Simulation summary

AlInMnNi [P4mm], 1 + 1 superlattice / PET-OMat-S (machine-learned potential) / heat of formation: -0.19 eV per atom
Mn3Sn2V3 [P-6m2, #187] / DFT-PBEsol / a: 5.496 Å / length of lattice vector c: 4.307 Å / mass density: 8.181 g/cm³ / ⟨dNN⟩: 2.532 Å / mean Sn–neighbor distance (12 nearest neighbors): 2.765 Å
Cd4TeSSe2 [P3m1], 3 + 3 superlattice / DFT-r2SCAN / average volume per atom: 29.5 Å³/atom
Pb2ZrTiO6 [P4mm], 2 + 2 superlattice / DFT-PBE / mass density: 7.479 g/cm³ / ⟨dNN⟩: 2.057 Å / a: 3.976 Å / length of lattice vector c: 18.24 Å / avg. NN distance (Ti): 1.752 Å / avg. NN distance (Zr): 1.924 Å
Cd2TeSe [P4/mmm], 1 + 1 superlattice / DFT-r2SCAN (remark: doubtful) / DOS near EF (about ±0.4 eV): 0.196 states/eV per atom
AlAsGaN [P3m1, #156] / AM05 / theoretical bandgap: 0.00 eV
WS2 (tungsten disulfide), free-standing 2D crystal / rev-vdW-DF2 / E_vac − E_VBM: 5.91 eV
InS (indium monosulfide), free-standing 2D crystal / HSE06@PBE / theoretical min. direct gap: 2.739 eV
VSnSe4 [P-3m1] / PBE+D3(BJ) / average volume per atom: 22.3 Å³/atom
CdCl2, sheet, two layers, turned 180°, Cl over Cd / DFT-r2SCAN / E_vac − E_VBM: 8.33 eV
Cd2Hg2Zn2Se3S3 [Pc], 2 + 2 superlattice / PET-OMat-S (machine-learned potential) / heat of formation: -0.49 eV per atom
cubic cesium lead bromide / PBEsol+D3 / conduction-band effective mass: 0.17 m_0